At the r2SCAN on a learned potential's paths level, Se migration by the vacancy mechanism in V5Se4 [C2/m] (path: the easiest that leads in all three directions) shows an E_m (3D) of 3.71 eV.
At the r2SCAN+rVV10 on a learned potential's paths level, migration of the O vacancy in litharge (PbO) (ion charge: -2, path: the easiest that leads in all three directions) shows an E_m (3D) of 1.72 eV.